Calculated properties

Within r2SCAN ΔSCF on r2SCAN+rVV10 geometries, a surface W atom (bonded to 2 O and 10 W, and to O of the adsorbate; 1.1 Å below the adsorbate-free surface's top heavy atom) beside the adsorbed product of the step MeOH → OMe* + H* (MeOH dissociates at a bond to H) on W(110) surface with a 1/2 ML (2×1) oxygen overlayer in threefold sites (at a coverage of 0.88/nm²) (remark: its lab check passed, but had no case like this; the product may have lower forms) is found to have a BE(W 4f7/2) relative to the Fermi edge with single-line experimental calibration of 31.94 eV, a W 4f7/2 binding energy shift relative to the substrate peak of 0.55 eV, an initial-state part of BE(W 4f7/2) − BE(substrate W 4f7/2) of 0.67 eV and a W 4f7/2 XPS shift due to final-state effects, measured from the substrate's own peak of -0.12 eV.